Computed values

| formula | space group | method | remark | energy of formation [eV/atom] |
|---|---|---|---|---|
| half-Heusler TiPtGe | F-43m | LDA | doubtful: it includes the strain energy of another functional's geometry | -0.88 |